{"compound": "hydroxylated wurtzite ZnO(0001), with 5.6 bridging OH per nm²", "system": "surface Zn atom (bonded to 3 O, and to O of the adsorbate; 1.3 Å below the adsorbate-free surface's top heavy atom) beside the adsorbed product of the step O-H* + Sn(OMe)4 → O-Sn(OMe)3* + MeOH, coverage 0.92 per nm²", "method": "r²SCAN ΔSCF on r²SCAN+rVV10 geometries", "remark": "its lab check passed, but had no case like this; the slab has an unscreened polarization field; the product may have lower forms", "final-state (screening) part of the Zn 2p3/2 shift (relative to the substrate's own line) [eV]": 0.18}